First-principles data

Calculations on Ni_{Ga} in 2H beta-gallium selenide (1-in-16 replacement) with PET-OMat-S+D3(BJ) (machine-learned potential) yield a substitution energy of 1.86 eV.